[rev-vdW-DF2] Ti(N(CH3)2)Cp adsorbed on Si/Ti-terminated C54-TiSi2(131) (axes a < b < c): longest Ti-C bond length within the adsorbate = 2.40 Å, longest C-C bond length within the adsorbate = 1.44 Å